Calculated properties

Experiment gives CdO (Fm-3m) a formation enthalpy of -254.6 kJ/mol (298 K). DFT (r2SCAN) gives zinc-blende cadmium oxide a formation energy of -1.2 eV/atom.
hybrid DFT (HSE06) gives triclinic Ba$_4$SiGe$_3$O$_{12}$ [#1] a shear modulus (Hill average) of 27.50 GPa, a Young's modulus (Hill average) of 70.38 GPa, a highest zone-centre vibration of the computed cell of 1009 cm⁻¹, an energy of mixing from BaSiO3 and BaGeO3 in the P212121 structure of 1.977 meV/atom, a Poisson's ratio (Hill average) of 0.280 and a longitudinal speed of sound in a polycrystal of 4.314 km/s.
HSE12s+SOC gives orthorhombic WMoRuPt [#47] a density of states within about 0.2 eV of the Fermi level of 0.442 states/eV per atom and a mean Fermi velocity of 7.013 10⁵ m/s.
hybrid DFT (HSE06) predicts that tetragonal potassium tellurate [#139] has a formation energy of -1.4 eV/atom.